- Al5AsSb4 (I-4m2): DFT (PBEsol) formation energy -0.16 eV per atom